Li3PS2O2 [Fmm2, #42]; HSE06 (remark: doubtful: it includes the strain energy of another functional's geometry); mixing energy relative to Li3PO4 and Li3PS4 in the I-42m structure: 92.75 meV per atom
Li3PSO3 [Cm, #8]; MACE-MPA-0 (machine-learned potential) (remark: doubtful: the cell and its end members may not have kept one structure); mixing energy relative to Li3PO4 and Li3PS4 in the I-42m structure: 59.03 meV per atom